With DFT-PBEsol, we obtain for N substituting for C in 3C-SiC [F-43m] (1 in 16) (remark: doubtful: it includes the strain energy of another functional's geometry) an energy of substitution of -0.90 eV.